1. SnSi2Ge3 (P3m1, #156), neutral Sn-on-Si antisite defect (site 2 of 2), simulation box of 24 atoms: r2SCAN meta-GGA density of electronic states g(E) within roughly 0.4 eV on either side of the Fermi level 0.051 states/eV per atom
2. MoAs (I41md, #109): PET-OMat-S (machine-learned potential) ΔH_f -0.19 eV per atom
3. ordered W0.25Mo0.75N (P-3m1, #164): PET-MAD-S 1.6 (machine-learned potential) incompressibility 281 GPa
4. ordered CdSe0.25S0.75 (P-43m, #215): PBE+D3 incompressibility 57 GPa
5. CsKBr2 (R-3m), neutral O interstitial, 28-atom cell, from the pure elements: LAK (remark: doubtful: it includes the strain energy of another functional's geometry) E_form 0.87 eV
6. Ag2Al5 (R-3m, #166): SevenNet-0 (machine-learned potential) (remark: without LO-TO splitting) ω_max(Γ) 290 1/cm
7. SnGeSeTe (Pm, #6): r2SCAN+rVV10 a-axis lattice constant 4.723 Å, b-axis lattice constant 4.105 Å, lattice parameter c 11.58 Å
8. Cd3MgZn4S5Se3 (Cm, #8): DFT (PBE) ΔH_f -0.76 eV per atom
9. MoReS3Te (P3m1, #156), neutral Te-site vacancy, relative to the pure elements, supercell of 24 atoms: PBE+D3(BJ) E_form 0.28 eV
10. ordered Sn0.5Ge0.5Te (010) (Cm, #8), d_slab = 6.4 Å: HSE06@PBE theoretical E_g^dir 0.834 eV
11. A-type Lu2O3 (0001), d_slab = 17.2 Å: SevenNet-l3i5 (machine-learned potential) surface energy σ 0.76 J/m2
12. Cd2AsCl (11-20) (P3m1, #156), d_slab = 6.7 Å: DFT (PBE) surface energy σ 0.14 J/m2